Calculated properties

In-As bond breaking by OH⁻(aq) in InAs modeled as an In(OH)₂(H₂O)-AsH₂ cluster, hydrolytic alternative pathway (not the lowest found), 4 added explicit waters, etchant concentration 1 M by ωB97M-V/C-PCM//B3LYP-D4 (remark: this method missed its lab check; the metal has fewer neighbors than in many solids, so may react far more easily than its film; the metal may hold too few waters; ωB97M-V's barriers on metals are below measured ones) → Gibbs energy barrier at 25 °C (largest rise from the reactants or any minimum reached first) 158.2 kJ/mol
4H-SiC, titanium atom occupying a silicon lattice site neighboring a fluorine interstitial, ground-state structure at each charge state q by HSE06 (remark: not checked against measurements) → relaxation volume (charge -1, Fermi level at the valence band top) 13.9 Å³, relaxation volume (charge -1, Fermi level at the conduction band bottom) 13.5 Å³, slope of the formation energy with tensile biaxial strain in the (001) plane (charge -1, Fermi level at the valence band top) -335 meV/%, slope of the formation energy with tensile strain under uniaxial stress along [100] (charge -1, Fermi level at the valence band top, minimum over orientations) -136 meV/%, slope of the formation energy with tensile strain under uniaxial stress along [100] (charge -1, Fermi level at the valence band top, maximum over orientations) -126 meV/%